At the mBEEF level, Mg3ZnN (space group Pm-3m) shows a N(E) within ~0.2 eV of EF of 0.315 states/eV per atom.
According to GGA-PBEsol, RbO2Cl (space group Cmcm) (+1% biaxial strain in the (001) plane) has a strain energy of 0.442 meV atom⁻¹ and an avg. in-plane stress (+ = tension) of 0.354 GPa.
According to r²SCAN, Fe2LiIO6 (space group R3) has a mean atomic volume of 11.4 Å³/atom.
At the BLYP level, InTaTiC (space group P-6m2) shows a N(E) within ~0.2 eV of EF of 0.401 states/eV per atom.
At the PET-OMat-S (machine-learned potential) level, Au5Sc (space group P-62m) shows a Hill-averaged shear modulus GH of 21.36 GPa, a Young's modulus (Voigt–Reuss–Hill average) of 60.50 GPa, a C11 of 157.3 GPa, a C12 of 117.8 GPa, a C13 of 94.89 GPa and a C33 of 153.6 GPa.
According to PET-OMat-S (machine-learned potential), GaKCsCl5 (space group Imm2) has a mean atomic volume of 34.4 Å³/atom.
At the PET-OMAD-S (machine-learned potential) level, NbRuMo2 (space group Imm2) shows a bulk modulus B of 245 GPa.
At the HISS level, FeVSb (space group P63/mmc) (+1.5% uniaxial strain along [1-100]) (remark: doubtful) shows a spin polarisation near the Fermi level of 16.14 % and a largest single-site spin moment (m_max) of 2.526 μ_B.
According to r²SCAN, KGeNO (space group Pmmn) has a mean atomic volume of 12.4 Å³/atom.
At the HISS level, BiIn2Al2AsSb2 (space group Fmm2) shows an electron effective mass m* of 0.07 m_0.
According to HSE06+D3(BJ), SOI2 (space group P21/m) (on the lattice of SOBr2) (remark: without LO-TO splitting) has a maximum zone-center phonon frequency (no LO-TO splitting) of 1204 cm^-1.
At the r²SCAN level, SnGa2ZnN4 (space group I-42m) shows a mean atomic volume of 12.4 Å³/atom.
At the HSE level, HfRb2Br6 (space group I4/m) shows a calculated energy band gap of 4.37 eV.
According to LDA, Ir6CrTi (space group P4/mmm) has a net magnetic moment μ of 0.05 μB per atom.
According to GGA-PBEsol, Al5PtCo4 (space group P4/mmm) (+1.12% shear strain between [110] and [001]) has a frequency of the lowest Γ-point optical mode (negative values denote imaginary frequencies) of 61.99 cm^-1.
According to PET-OMAD-S (machine-learned potential), Sn3Pb3S2Se4 (space group P-3m1) (+1.5% uniaxial strain along [1-100]) has a frequency of the lowest Γ-point optical mode (negative values denote imaginary frequencies) of 25.79 cm^-1.
At the r²SCAN level, Ir3Rb2CsS6 (space group Cm) (+2% biaxial strain in the (001) plane) shows a strain energy of 9.870 meV atom⁻¹ and an avg. in-plane stress (+ = tension) of 3.556 GPa.
According to PET-MAD-S 1.6 (machine-learned potential), KNaN2Cl (space group C2/m) has a formation enthalpy of -0.95 eV per atom.
At the WC level, Al2Sc6CN (space group Fm-3m) (remark: doubtful: it includes the strain energy of another functional's geometry) shows a formation enthalpy of -0.98 eV per atom.
At the GGA-PBEsol level, BaCuSn3 (space group I4mm) (-1% biaxial strain in the (100) plane) (remark: without LO-TO splitting) shows a maximum zone-center phonon frequency (no LO-TO splitting) of 185 cm^-1.
At the PET-OMAD-S (machine-learned potential) level, MoSi2-type FeAl2 (space group I4/mmm) shows a bulk modulus B of 147 GPa.
At the MS2 level, PbAg2Se2 (space group I4/mmm) shows a formation enthalpy of -0.15 eV per atom.
At the GGA-PBEsol level, Pb4MgS5 (space group R-3m) shows a C33 of 96.38 GPa, a C44 of 46.91 GPa, a Poisson's ratio from the Hill-averaged bulk and shear moduli of 0.285, a longitudinal acoustic velocity (polycrystalline average) of 3.874 km/s, a polycrystalline shear wave velocity of 2.126 km/s and a θD^el of 244.4 K.
At the HSE level, In2TiHf5 (space group C222) shows a mean atomic volume of 21.4 Å³/atom.
According to HSE, Zr2O (space group P-3m1) has a mean atomic volume of 15.9 Å³/atom.
At the GGA-PBEsol level, Al2CuAgTi2 (space group P-6m2) shows a C33 of 173.2 GPa, a C44 of 60.12 GPa, an unscreened plasma energy averaged over polarisation directions of 3.793 eV, a Drude plasma frequency for light polarized in the basal plane of 2.346 eV, a c-axis unscreened plasma energy of 5.671 eV and an orientationally averaged ρλ figure of merit of 10.42 10⁻¹⁶ Ω m².
At the GGA-PBEsol level, CuHg4 (space group I4/mmm) shows a formation enthalpy of 0.09 eV per atom.
At the rev-vdW-DF2 level, 1T-HfS2 (space group P-3m1) (+1.5% biaxial strain in the (0001) plane, other dimensions held) shows a strain energy of 4.810 meV atom⁻¹ and an avg. in-plane stress (+ = tension) of 2.426 GPa.
At the r2SCAN+D3(BJ)-ATM level, CsFr2H3 (space group I4/mmm) shows an electron effective mass m* of 0.42 m_0.
At the MS-PBEl level, CrCdInF6 (space group P312) shows a net magnetic moment μ of 0.33 μB per atom.
At the GGA-PBEsol level, InGa2P2As (space group Cm) (on the lattice of InGa2P2Sb) shows a calculated energy band gap of 0.32 eV.
According to LDA, GaLa2Te (space group Cmcm) has a mean atomic volume of 29.7 Å³/atom.